DFT results

## Nb4GaC2P(11-20) surface in P-6m2, No. 187, film 4.8 angstroms in thickness
DFT (r2SCAN) results
vacuum work function: 3.8 eV

## TiRh2Al3(110) surface in P4/mmm, No. 123, film 8.3 angstroms in thickness
SOGGA results
remark: doubtful: it includes the strain energy of another functional's geometry
surface energy: 2.2 J/m2

## K2MgCoH6 in P-3m1, (11-20) surface, 5.7 Å film
DFT-PBEsol results
surface energy: 0.3 J/m2

## SrFeRhAs2 in I-4m2, (100) surface, 6.0 Å film
DFT (r2SCAN) results
surface energy: 0.9 J/m2

## KLiPdCl6 in P312
DFT (LDA) results
bulk elastic modulus: 23 GPa

## ordered Zr0.25Ti0.75Te3 in Cm, No. 8
r2SCAN+D3(BJ) results
mean interatomic distance between zirconium and its 8 nearest neighbouring atoms: 2.987 Å
mean interatomic distance between titanium and its 8 nearest neighbouring atoms: 2.920 Å

## Mn2Pt5Zn(100) surface in Pbam, No. 55, film 13.6 angstroms in thickness
SOGGA results
computed band gap: 0.0 eV

## Cr4GeC2As(11-20) surface in P-6m2, No. 187, film 7.3 angstroms in thickness
DFT (r2SCAN) results
remark: doubtful
vacuum work function: 4.6 eV